crystal  space group  system  method  remark  result
palladium  Fm-3m  interstitial He atom, most stable position, referenced to gas-phase He  PBEsol on rescaled r2SCAN geometries  not checked against measurements; run without spin, though r2SCAN would give the crystal moments  solution energy without ZPE correction 3.83 eV; ZPE-corrected solution energy (ZPE from r2SCAN) 3.91 eV
short-circuited W(110)/Pca2_1-Hf0.5Zr0.5O2(001)/W(110) heterostructure  -  8 cation planes thick, ordered alloy, bcc W strained to fit the film, abrupt single-domain model, polarization counted from cubic fluorite, with 1/2 F added for each outermost cation at its top interface, at the top electrode  PBEsol on r2SCAN+rVV10 geometries  the same calculation in r2SCAN+rVV10 missed its lab check; includes any change in the interface's bonding  Φ_n(P away from electrode) − Φ_n(P toward electrode) -0.74 eV
bare InP(110)  -  C atom (in C6H18N3Ti; bonded to 3 H and N; one of 6 alike) of the adsorbed product of the step Ti(NMe2)4 → Ti(NMe2)3* + NMe2*, coverage 0.68 per nm²  HSE06 ΔSCF on r2SCAN+rVV10 geometries  not checked against measurements; the product may have lower forms  ΔBE(C 1s) referenced to C with 3 H neighbors and one N neighbor in gaseous Ti(NMe2)4, 8-atom average -0.14 eV
oxidative attack of aqueous H2O2, accompanied by the H3O⁺ ion, on the Ga–P bond of the Ga(OH)2(H2O)-PH2 cluster representing GaP  -  stepwise oxidation by 1 molar preassociated etchant with 3 added explicit waters  ωB97M-V/SMD//B3LYP-D4  this method missed its lab check; probably too high, as this functional overestimates saddles with a long O-O bond; includes the metal's uptake of water; the metal may hold too few waters  electronic energy of the third transition state relative to the separated reactants (P-O forms, Ga-P breaks, O-O breaks and H transfer) 9.9 kJ/mol
thermal ALD of Co on Co(0001) from Co(Me-amd)2, then N2O  -  doses: 10 Pa for 2 s then 100 Pa for 10 s, with 5 s purges, Me-amd: N,N'-dimethylacetamidinate  a mean-field microkinetic model on optB88-vdW//rev-vdW-DF2 (worse than guessing on published processes)  this model missed its lab check; the model has no sink for the precursor's carbon, so any that stays limits growth; saturation is unsure, as dense layers rebuild the surface; self-limited growth, with solid Co3O4 favoured  net areal density of Co atoms added per cycle at 300 °C 1.7 atoms/nm²
SiO2 (amorphous, ordinary density, from bond switching)  -  reaction Si-O + H2 → Si-H + H-O of one molecule with one Si-O bond, prior to exposure to the molecule, single site chosen for low TS energy: bond length 1.64 Å, attacked Si bound to 4 O, leaving O bound to 2 Si at 129° to the bond  r2SCAN+rVV10  the glass is a bond-switching model  Bader charge on the attacked Si atom 3.26 e; atoms-in-molecules (AIM) net charge of the leaving oxygen -1.63 e
amorphous Ga-Zn oxide (Ga:Zn = 1:2)  -  Zn atom (bonded to 4 O; 3.50 Å from the defect) at interstitial H (charge -1; as a hydroxyl; nearest metals Zn at 2.5 Å, Ga at 2.5 Å, Zn at 2.6 Å, Ga at 2.7 Å and Zn at 2.8 Å)  LAK on r2SCAN geometries  such values missed their lab check; a learned potential made the glass; it may ionize in a larger cell; metals trap two of the electrons, and in HSE06 such forms are almost never as stable as charge +1  QCC C_Q for Zn-67 18.3 MHz
Ni2Al3  P-3m1  interstitial Ar atom, most stable site, Ar next to 4 Al and 1 Ni, host Al/Ni displaced off the lattice sites, Ar taken from Ar gas  r²SCAN  not checked against measurements  solution energy without ZPE correction 6.78 eV; heat of solution with zero-point correction 6.82 eV